First-principles data

PBE run on Ta2O5 (space group Cmmm), +3% uniaxial strain along [100] finished: hole mass (harmonic mean over directions) = 2.323 m_e, energy relative to the unstrained cell = 9.471 meV/atom, uniaxial stress, positive in tension = 7.352 GPa
r2SCAN+D3(BJ) run on ordered In0.5Ga0.5P (space group P3m1) finished: calculated band gap = 1.0 eV; vs expt.: In0.5Ga0.5P (alloy, F-43m): band gap 1.9 eV (298 K, direct, random alloy (disordered Ga/In))
PBEsol run on MgCu2SnS4 (space group I-4), +1.5% uniaxial strain along [001], other dimensions held finished: mean electron effective mass = 0.08 m_e
PET-OMat-S (machine-learned potential) run on InGaAsSb (space group R3m), at 6 GPa (remark: without LO-TO splitting) finished: highest zone-center phonon frequency = 262 cm-1
HSE06@PBE run on Cs2Zn3N2Se (space group P6/mmm), at 3 GPa finished: calculated smallest direct gap = 1.287 eV
PBE+D3(BJ) run on W3TiS2Se6 (space group Pm) finished: volume = 20 Å³/atom
SevenNet-l3i5 (machine-learned potential) run on ZrS2, sheet, -1.5% biaxial strain in its plane (remark: without LO-TO splitting) finished: highest zone-center phonon frequency = 364 cm-1
SevenNet-l3i5 (machine-learned potential) run on ordered Mg0.2Cd0.8O (space group P63mc) finished: volume = 16 Å³/atom